formula  space group  functional  remark  CaPd–InPd mixing energy (Pm-3m endmembers as reference) [meV/atom]
Pd4In3Ca  Im-3m  r2SCAN meta-GGA  doubtful  -35.37